Computed values

PBEsol gives a neutral Zr vacancy in HfZrO4 (P-4m2) (under -0.75% of biaxial strain in the (001) plane, 24-atom cell) a net spin moment of the cell of 4 μB and a largest spin moment on one atom of 0.516 μB.
PBEsol gives ordered Ti₀.₅Zr₀.₅SnS₄ (#12) a formation energy of -0.9 eV per atom.
PBE gives the (110) surface of LiPd2Cu (Fm-3m) (4.2 Å film) a surface energy of 1.2 J/m².
r2SCAN gives the (100) facet of ordered In₀.₆Ga₀.₄As (#44) (film thickness 8.4 Å) a surface energy of 0.6 J/m².
PBEsol gives the (110) facet of ZrSnS₄ (#74) (film thickness 5.1 Å) (remark: doubtful: it includes the strain energy of another functional's geometry) a surface energy of 0.5 J/m².
GLLB-SC gives Zn₃SeTe₂ (#156) a hole mass (harmonic mean over directions) of 0.227 m_e.
TPSS predicts that tetragonal SrHfO3 (I4/mcm) has a calculated band gap of 4.3 eV. As measured, SrHfO3 (cubic perovskite, Pm-3m) has a band gap of 6.1 eV.
LDA gives the (112̄0) facet of ordered In₀.₅Al₀.₅Bi (#166) (film thickness 6.4 Å) a work function of 4.3 eV.
PBE gives the (100) surface of Ni2GeSi (Pmn21) (5.1 Å film) a work function of 4.5 eV.
PET-OMat-S (machine-learned potential) gives Li₃Al₂GaO₆ (#12) a volume of 9 Å³ per atom.
LDA predicts that the (001) facet of β-tin Si (film thickness 6.6 Å) has a work function of 4.5 eV. As measured, Si (Fd-3m) has a work function of 4.8 eV (single crystal, (001) face, clean 2x1 reconstructed surface, doping below 1e18 cm-3, photoemission yield spectroscopy).
PBE gives Cs2NaLiH4O4 (Cm) (remark: doubtful) a hole mass (harmonic mean over directions) of 2.022 m_e.
PET-OMat-S (machine-learned potential) gives the neutral Y vacancy (VY) in Be₂YNbSi₂ (#164) (24-atom supercell, elemental reference states) a formation energy of 4.4 eV.
r²SCAN+rVV10 predicts that ordered W₀.₂₅Mo₀.₇₅Te₁.₂₅Se₀.₇₅ (#6) has a density of 7.729 g/cm³, a mean distance to the nearest neighbour of 2.614 Å, a lattice constant a of 5.969 Å, a lattice constant b of 3.453 Å, a lattice constant c of 14.04 Å and a β of the conventional cell of 90.84 °.
PBE+D3(BJ) predicts that the (112̄0) facet of BaPbH₆ (#166) (film thickness 7.2 Å) has a calculated smallest direct gap of 0.777 eV.
r2SCAN gives the (010) facet of NiAuSn₈ (#21) (film thickness 17.1 Å) a density of states within about 0.2 eV of the Fermi level of 0.402 states/eV per atom.